clean amorphous Al$_2$O$_3$, reaction Ru(PhEt)(Et-chd) → Ru(PhEt)* + Et-chd (Ru(PhEt)(Et-chd) = (1-ethyl-1,4-cyclohexadiene)(ethylbenzene)ruthenium), supercell area of 1.11 nm² | optB88-vdW//r2SCAN+rVV10 (remark: r2SCAN+rVV10 missed its lab check on barriers; a higher saddle may lie on the way; a lower path may exist; crowded by its periodic images; includes a rearrangement of the surface; one patch of a glass that a learned potential made; the saddle may be that of another motion) | activation energy from the adsorbed state 1.82 eV
bare TiN(100), reaction [C2H5S]* + Ru(EtCp)2 → EtCp* + [C2H5S]Ru(EtCp) (Ru(EtCp)2 = bis(ethylcyclopentadienyl)ruthenium) at a full inhibitor layer of diethyl disulfide (bound by Et2S2 → 2 C2H5S*; 2.8 per nm²), 1.78 nm² cell | r2SCAN+rVV10 (remark: not checked against measurements; from a constrained structure, not a true saddle; its electronic state is in doubt) | activation energy from the adsorbed state 5.31 eV
amorphous Si3N4 with 4.3 NH2 and 4.3 NH per nm², carrying the product of Ru(PhEt)(Et-chd) → Ru(PhEt)* + Et-chd, reaction Ru(PhEt)* + H2 → Ru(PhEt)(H2) (which leaves the surface, with the co-reactant's H-H bond parted), supercell area of 1.16 nm² | r2SCAN+rVV10 (remark: not checked against measurements; a higher saddle may lie on the way; a lower path may exist; a spin crossing wasn't calculated; includes a rearrangement of the surface; its edge-sharing tetrahedra may be unusually reactive; its electronic state is in doubt; one patch of a glass that a learned potential made; the precursor's own reaction is doubtful; the reference surface relaxed to a lower form; the slab has a lower form; the surface rearranged as it relaxed) | activation energy from the adsorbed state 0.58 eV
a-InGaZnO$_4$ with a surface OH coverage of 6.9 per nm², reaction Mo(PhEt)2 → Mo(PhEt)* + PhEt (Mo(PhEt)2 = bis(ethylbenzene)molybdenum), supercell area of 1.16 nm² | HSE06-D3(BJ)//r2SCAN+rVV10 (remark: r2SCAN+rVV10 missed its lab check on barriers; a lower path may exist; an electron probably moves on adsorption; crowded by its periodic images; one patch of a glass that a learned potential made; the slab has a lower form) | activation energy from the adsorbed state 1.83 eV
(110) face of silicon in which every outermost atom carries one hydrogen atom, reaction Si-H* + HfCl4 → Si-Cl* + HfHCl3, supercell area of 1.25 nm² | HSE06-D3(BJ)//r2SCAN+rVV10 (remark: r2SCAN+rVV10 missed its lab check on barriers) | activation energy from the adsorbed state 1.30 eV | apparent activation energy relative to the separated reactants 0.77 eV
clean Ru(0001), reaction Co(iPr-amd)2 → C16H33CoN4* + H* (by C-H scission; Co(iPr-amd)2 = bis(N,N'-diisopropylacetamidinato)cobalt), supercell area of 1.57 nm² | RPBE//r2SCAN+rVV10 (remark: r2SCAN+rVV10 missed its lab check on barriers; the adsorbed molecule has a nearly broken bond) | activation energy from the adsorbed state 0.56 eV
clean Mo(110), reaction Ru(cymene)(chd) → C16H21Ru* + H* (by C-H scission; Ru(cymene)(chd) = (1,3-cyclohexadiene)(p-cymene)ruthenium), supercell area of 1.12 nm² | rev-vdW-DF2//r2SCAN+rVV10 (remark: r2SCAN+rVV10 missed its lab check on barriers; crowded by its periodic images; the adsorbed molecule has a nearly broken bond) | activation energy from the adsorbed state 1.72 eV
OH-covered m-HfO$_2$(-111) (terminal hydroxyls: 2.3 nm⁻², bridging hydroxyls: 2.3 nm⁻²), reaction Hf(NEtMe)4 → Hf(NEtMe)3* + NEtMe* (with further changes of bonds; Hf(NEtMe)4 = tetrakis(ethylmethylamido)hafnium), supercell area of 1.31 nm² | rev-vdW-DF2//r2SCAN+rVV10 (remark: r2SCAN+rVV10 missed its lab check on barriers; crowded by its periodic images) | activation energy from the adsorbed state 0.66 eV | apparent activation energy relative to the separated reactants -1.11 eV
methylated amorphous SiO$_2$ with 2.8 Si-CH$_3$/nm² and 1.4 OH/nm² (model of SiOCH), reaction C2H3O2* + N2H4 → AcOH + NHNH2* at a full inhibitor layer of acetic acid (bound by AcOH + OH* → C2H3O2* + H2O; 0.7 per nm²), supercell area of 1.45 nm² | r2SCAN+rVV10 (remark: this method missed its lab check on layers' densities and losses; a higher saddle may lie on the way; one patch of a glass that a learned potential made; the slab may have a lower form) | activation energy from the adsorbed state 0.80 eV | apparent activation energy relative to the separated reactants 0.23 eV
amorphous Ta$_2$O$_5$ at an OH density of 4.7 per nm² on which Ru(dmpd)2 has reacted with a surface O-H* to give O-Ru(dmpd)* and Hdmpd, reaction Ru(dmpd)* + H2 → RuH(dmpd)* + H* (with that H on an atom that held the fragment), supercell area of 1.27 nm² | optB88-vdW//r2SCAN+rVV10 (remark: not checked against measurements; a lower path may exist; an unconfirmed saddle; one patch of a glass that a learned potential made; the adsorbed and transition states count from slightly different forms of the surface; the precursor's own reaction is doubtful; the slab has a lower form) | activation energy from the adsorbed state 1.15 eV
hydroxylated m-ZrO$_2$(-111) with 4.5 bridging OH/nm², reaction Ru(acac)3 → Ru(acac)2* + acac* (Ru(acac)3 = tris(acetylacetonato)ruthenium), supercell area of 1.33 nm² | rev-vdW-DF2//r2SCAN+rVV10 (remark: r2SCAN+rVV10 missed its lab check on barriers; a lower, reacted state exists) | activation energy from the adsorbed state 1.01 eV
clean W(110), reaction C3H7O* → C3H6O + H* at a full inhibitor layer of isopropanol (bound by iPrOH → C3H7O* + ½ H2; 4.0 per nm²), supercell area of 1.48 nm² | rev-vdW-DF2//r2SCAN+rVV10 (remark: r2SCAN+rVV10 missed its lab check on layers' densities and losses) | ΔE‡ 0.94 eV | reaction energy with products adsorbed 0.30 eV | reaction energy to the separated products 1.56 eV | gaseous product desorption energy 1.26 eV
disordered RuO2 layer on Ru(0001), with 3.8 OH per nm² (a model of ruthenium's native oxide), reaction O-H* + Hf(NEtMe)4 → O-Hf(NEtMe)3* + HNEtMe (Hf(NEtMe)4 = tetrakis(ethylmethylamido)hafnium), 1.57 nm² cell | rev-vdW-DF2//r2SCAN+rVV10 (remark: r2SCAN+rVV10 missed its lab check on barriers; a lower path may exist; a lower, reacted state exists; a structure isn't fully relaxed; includes a change of the surface's moments; includes a rearrangement of the surface; its electronic state is in doubt; one patch of a glass that a learned potential made) | activation energy from the adsorbed state -0.18 eV
SiC (4H polytype, (0001) surface, one H bound to each top Si), reaction Ru(PhEt)(Et-chd) → Ru(PhEt)* + Et-chd (Ru(PhEt)(Et-chd) = (1-ethyl-1,4-cyclohexadiene)(ethylbenzene)ruthenium), supercell area of 0.98 nm² | optB88-vdW//r2SCAN+rVV10 (remark: r2SCAN+rVV10 missed its lab check on barriers; a lower path may exist; a structure isn't fully relaxed; crowded by its periodic images; on the hexagonally stacked one of this polytype's two terraces; the saddle may be that of another motion) | activation energy from the adsorbed state 1.73 eV | apparent activation energy relative to the separated reactants 0.72 eV
Cu2O(100) with 5.6 bridging OH per nm² (a model of copper's native oxide), carrying the product of O-H* + MoO2(acac)2 → O-MoO2(acac)* + Hacac, reaction MoO2(acac)* + H2 → MoHO2* + Hacac, supercell area of 1.43 nm² | rev-vdW-DF2//r2SCAN+rVV10 (remark: not checked against measurements; the precursor's own reaction is doubtful) | activation energy from the adsorbed state 1.17 eV | apparent activation energy relative to the separated reactants 1.07 eV | ΔE$_r$ for forming the adsorbed products from the non-interacting reactants 0.62 eV | reaction energy from the separated reactants to the separated products 1.33 eV | gaseous product desorption energy 0.72 eV
wurtzite CoO(0001) with 5.7 bridging OH per nm² (a model of native cobalt oxide), reaction C4H9O3P* + H* + H2O → BuPO3H2 + OH* at a full inhibitor layer of butylphosphonic acid (bound by BuPO3H2 → PC4H10O3* + H*; 2.8 per nm²), supercell area of 1.40 nm² | optB88-vdW//r2SCAN+rVV10 (remark: r2SCAN+rVV10 missed its lab check on layers' densities and losses; a higher saddle may lie on the way; an unconfirmed saddle; includes a rearrangement of the surface; this method nearly closes the oxide's gap) | activation energy from the adsorbed state 1.29 eV
hydroxylated rutile SnO$_2$(110) surface, terminal OH density 4.7 nm⁻² and bridging OH density 4.7 nm⁻², reaction Mo(CO)6 → Mo(CO)5* + CO, supercell area of 1.29 nm² | rev-vdW-DF2//r2SCAN+rVV10 (remark: r2SCAN+rVV10 missed its lab check on barriers; sensitive to the slab's thickness) | activation energy from the adsorbed state 1.23 eV | apparent activation energy relative to the separated reactants 0.91 eV
bare tetragonal W$_2$N(001) in the β-Mo$_2$N structure, reaction Hf(NMe2)4 → Hf(NMe2)3* + NMe2* (Hf(NMe2)4 = tetrakis(dimethylamido)hafnium), supercell area of 1.46 nm² | RPBE//r2SCAN+rVV10 (remark: r2SCAN+rVV10 missed its lab check on barriers; its electronic state is in doubt; the saddle may be that of another motion; the slab has a lower form) | activation energy from the adsorbed state 0.52 eV | apparent activation energy relative to the separated reactants -0.06 eV
bare Si$_{0.5}$Ge$_{0.5}$(100) in the p(2×2) buckled-dimer reconstruction, reaction Si3H8 → Si2H5* + SiH3*, supercell area of 1.22 nm² | HSE06-D3(BJ)//r2SCAN+rVV10 (remark: r2SCAN+rVV10 missed its lab check on barriers; a lower path may exist; one random arrangement of the alloy) | activation energy from the adsorbed state 0.57 eV | apparent activation energy relative to the separated reactants -0.45 eV
amorphous MoO3 with 4.1 OH per nm² (a model of molybdenum's native oxide), reaction C6H6N* + H2 → aniline + H* at a full inhibitor layer of aniline (bound by aniline + OH* → C6H6N* + H2O; 2.7 per nm²), 1.46 nm² cell | HSE06-D3(BJ)//r2SCAN+rVV10 (remark: r2SCAN+rVV10 missed its lab check on layers' densities and losses; a lower path may exist; a structure isn't fully relaxed; one patch of a glass that a learned potential made) | activation energy from the adsorbed state 2.02 eV | apparent activation energy relative to the separated reactants 1.94 eV
uncovered cubic TaN(100) in a distorted form, reaction Ru(chd)(CO)3 → RuC9H8O3* (in which its C bonds to the surface's N; Ru(chd)(CO)3 = tricarbonyl(1,3-cyclohexadiene)ruthenium), supercell area of 1.54 nm² | RPBE//r2SCAN+rVV10 (remark: r2SCAN+rVV10 missed its lab check on barriers; a structure isn't fully relaxed; its electronic state is in doubt; the ideal slab's distortion is peculiar to this cell) | activation energy from the adsorbed state 0.91 eV | apparent activation energy relative to the separated reactants 0.50 eV
clean Cu(100), reaction Ru(tmm)(CO)3 → Ru(tmm)(CO)2* + CO* (Ru(tmm)(CO)3 = tricarbonyl(trimethylenemethane)ruthenium), supercell area of 1.01 nm² | rev-vdW-DF2//r2SCAN+rVV10 (remark: r2SCAN+rVV10 missed its lab check on barriers; a higher saddle may lie on the way; the adsorbed molecule has a nearly broken bond) | activation energy from the adsorbed state 0.83 eV
amorphous WO$_3$ slab with a surface OH density of 4.1 per nm², modeling the native oxide on tungsten, reaction O-H* + Mo(cht)(CO)3 → O-Mo(CO)3(cht·H)* (Mo(cht)(CO)3 = tricarbonyl(cycloheptatriene)molybdenum), supercell area of 1.46 nm² | optB88-vdW//r2SCAN+rVV10 (remark: r2SCAN+rVV10 missed its lab check on barriers; a lower path may exist; one patch of a glass that a learned potential made) | activation energy from the adsorbed state 0.98 eV | apparent activation energy relative to the separated reactants -0.07 eV